Simulation summary

compound  case  theory  remark  result
TMS-functionalized SiO2(101) (α-cristobalite, 2.4 OTMS and 2.4 OH per nm²)  band of the antisymmetric C-H stretch of CH3 bonded to Si (24 modes per cell), 1.6 nm² cell  DFT-PBEsol  not checked against measurements; one of several forms of this termination  infrared intensity (per cell, field normal to the surface) 18 km/mol
amorphous InGaZnO4 of low density (5.53 g/cm³)  In atom (bonded to 4 O; to 5 O without the defect; 2.58 Å from the defect) at an O vacancy (charge 0; the missing O was bonded to 2 In and 1 Ga; nearest metals Ga at 1.2 Å, In at 1.8 Å, In at 2.6 Å, Ga at 3.3 Å and Zn at 3.6 Å)  DFT-r2SCAN  not checked against measurements; a learned potential made the glass; with the core hole its sign may differ  initial-state In 1s binding-energy shift (relative to its element's mean in the defect-free film) 0.26 eV; initial-state In 1s binding-energy shift (relative to the same atom without the defect) 0.11 eV
SnO2 (tetragonal, P42/mnm) with 2.08% W occupancy of the Sn site (5.7×10²⁰ cm⁻³)  periodic array of neutral dopants, at the undoped r2SCAN lattice, no spin-orbit coupling  DFT-r2SCAN  not checked against measurements  Fermi level above the conduction band edge (undoped host with as many electrons in rigid bands) 0.899 eV; density of states at the Fermi level (undoped host with as many electrons in rigid bands) 1.2e+21 per eV per cm³
amorphous InZnO_x (In/Zn = 2/1)  O vacancy (charge +1; the missing O was bonded to 3 In; nearest metals In at 1.9 Å, In at 2.1 Å, In at 2.2 Å, Zn at 3.5 Å and Zn at 3.6 Å)  HSE06 on r2SCAN geometries  not checked against measurements; a learned potential made the glass; the structure isn't a minimum in HSE06; it may ionize in a larger cell; this form is never the stable one in HSE06  standard deviation of the whole ESR pattern from In, Ga and H hyperfine splittings 232.9 mT; standard deviation of the whole ESR pattern from In, Ga and H hyperfine splittings (without the nucleus that adds most) 69.7 mT; participation ratio of the spin (as a share of a cell of about 170 atoms) 0.067